Cd2Hg4Se3Te3 (space group Cm), Li substituting for Hg (next to 2 Se and 2 Te), 1 in 12 by GGA-PBEsol => substitutional energy -0.9 eV
HfZrSbAs (space group P-6m2), (11-20) surface, 9.7 Å film by r²SCAN => surface energy 1.5 J m⁻²